Calculations on Na4Al3Ge3O12Br (space group P-43n) with r²SCAN yield an Al 3p orbital occupancy per atom of 0.7, a barycentre of the filled part of the Al 3p band referenced to the valence band edge E_v of -2.79 eV, a Ge 4s orbital occupancy per atom of 0.5, a barycentre of the filled part of the Ge 4s band referenced to the valence band edge E_v of -6.80 eV, a Ge 4p orbital occupancy per atom of 1.0 and a barycentre of the filled part of the Ge 4p band referenced to the valence band edge E_v of -3.62 eV.
With r²SCAN, we obtain for orthorhombic molybdenum gallium germanide MoGaGe (space group Fdd2, #43) a Ge 4s orbital occupancy per atom of 1.2, a band center ε_4s − E_F of occupied Ge states of -9.00 eV, a Ge 4p orbital occupancy per atom of 2.6 and a band center ε_4p − E_F of occupied Ge states of -4.15 eV.
Calculations on orthorhombic La-Ga-Al compound LaGa2Al (space group Ama2, #40) with r²SCAN yield a La 5d orbital occupancy per atom of 2.3, a band center ε_5d − E_F of occupied La states of -2.02 eV, a La 4f orbital occupancy per atom of 0.1, a band center ε_4f − E_F of occupied La states of -1.36 eV, a Ga 4s orbital occupancy per atom of 1.1 and a band center ε_4s − E_F of occupied Ga states of -5.85 eV.
Calculations on trigonal Mg5TeSe4 (space group P3m1, #156) with r2SCAN+rVV10 yield a Te 5s orbital occupancy per atom of 1.8, a barycentre of the filled part of the Te 5s band referenced to the valence band edge E_v of -10.29 eV, a Te 5p orbital occupancy per atom of 5.4, a barycentre of the filled part of the Te 5p band referenced to the valence band edge E_v of -1.77 eV, a Se 4p orbital occupancy per atom of 5.4 and a barycentre of the filled part of the Se 4p band referenced to the valence band edge E_v of -2.53 eV.
Calculations on orthorhombic La-Zn-In compound La6Zn2In (space group Immm, #71) with r²SCAN yield a La 5d orbital occupancy per atom of 2.3, a band center ε_5d − E_F of occupied La states of -1.10 eV, a La 4f orbital occupancy per atom of 0.1, a band center ε_4f − E_F of occupied La states of -0.72 eV, a Zn 3d orbital occupancy per atom of 9.9 and a band center ε_3d − E_F of occupied Zn states of -7.16 eV.
With r2SCAN+rVV10, we obtain for hexagonal niobium telluride NbTe2 (space group P63/mmc, #194) a Nb 4d orbital occupancy per atom of 4.3, a band center ε_4d − E_F of occupied Nb states of -2.51 eV, a Te 5s orbital occupancy per atom of 1.8, a band center ε_5s − E_F of occupied Te states of -11.35 eV, a Te 5p orbital occupancy per atom of 4.2 and a band center ε_5p − E_F of occupied Te states of -3.01 eV.
With r2SCAN+rVV10, we obtain for monoclinic sodium yttrium plutonium telluride Na3YPu2Te6 (space group C2/m, #12) a Te 5p orbital occupancy per atom of 4.7 and a barycentre of the filled part of the Te 5p band referenced to the valence band edge E_v of -2.03 eV.
With r2SCAN+U, we obtain for monoclinic lithium cobalt oxide LiCo2O4 (space group C2/c, #15) a Co 3d orbital occupancy per atom of 7.0, a barycentre of the filled part of the Co 3d band referenced to the valence band edge E_v of -2.73 eV, an O 2p orbital occupancy per atom of 5.0 and a barycentre of the filled part of the O 2p band referenced to the valence band edge E_v of -3.24 eV.
Calculations on cubic Sr-Tl compound SrTl (space group Pm-3m, #221) with r²SCAN yield a Tl 6s orbital occupancy per atom of 1.7, a band center ε_6s − E_F of occupied Tl states of -6.50 eV, a Tl 6p orbital occupancy per atom of 2.6 and a band center ε_6p − E_F of occupied Tl states of -1.19 eV.
With r2SCAN+rVV10, we obtain for orthorhombic Bi2OSF2 (space group Pmc21, #26) a S 3p orbital occupancy per atom of 4.6, a barycentre of the filled part of the S 3p band referenced to the valence band edge E_v of -1.80 eV, a F 2p orbital occupancy per atom of 5.6 and a barycentre of the filled part of the F 2p band referenced to the valence band edge E_v of -3.61 eV.
With r2SCAN+U, we obtain for Ag2NiSnF8 (space group P2/m) an Ag 4d orbital occupancy per atom of 9.9, a barycentre of the filled part of the Ag 4d band referenced to the valence band edge E_v of -0.87 eV, a Ni 3d orbital occupancy per atom of 8.1, a barycentre of the filled part of the Ni 3d band referenced to the valence band edge E_v of -3.20 eV, a Sn 5s orbital occupancy per atom of 0.5 and a barycentre of the filled part of the Sn 5s band referenced to the valence band edge E_v of -8.55 eV.
Calculations on orthorhombic magnesium indium aluminum sulfide MgInAlS4 (space group Imma, #74) with r²SCAN yield an In 5s orbital occupancy per atom of 0.9, a barycentre of the filled part of the In 5s band referenced to the valence band edge E_v of -6.12 eV, an In 5p orbital occupancy per atom of 1.6, an Al 3p orbital occupancy per atom of 1.5, a S 3p orbital occupancy per atom of 4.9 and a barycentre of the filled part of the S 3p band referenced to the valence band edge E_v of -2.13 eV.
Calculations on monoclinic C15H11N3O4S (space group P21, #4) with r2SCAN+rVV10 yield a C 2p orbital occupancy per atom of 2.8, a barycentre of the filled part of the C 2p band referenced to the valence band edge E_v of -5.12 eV, a H 1s orbital occupancy per atom of 0.7, a barycentre of the filled part of the H 1s band referenced to the valence band edge E_v of -6.26 eV, an O 2p orbital occupancy per atom of 4.6 and a barycentre of the filled part of the O 2p band referenced to the valence band edge E_v of -4.01 eV.
With r²SCAN, we obtain for monoclinic Ba-Zn-Ga compound Ba4Zn2Ga3 (space group C2/m, #12) a Ga 4p orbital occupancy per atom of 3.0 and a band center ε_4p − E_F of occupied Ga states of -2.07 eV.
With r²SCAN, we obtain for rhombohedral Sc-Cu-Au-Al compound ScCuAu4Al2 (space group R-3m, #166) a Sc 3d orbital occupancy per atom of 1.9, a band center ε_3d − E_F of occupied Sc states of -2.42 eV, a Cu 3d orbital occupancy per atom of 9.8, a band center ε_3d − E_F of occupied Cu states of -2.71 eV, an Au 5d orbital occupancy per atom of 9.6 and a band center ε_5d − E_F of occupied Au states of -5.40 eV.
Calculations on CsCl-type RhBe with r²SCAN yield a Rh 4d orbital occupancy per atom of 8.2 and a band center ε_4d − E_F of occupied Rh states of -2.50 eV.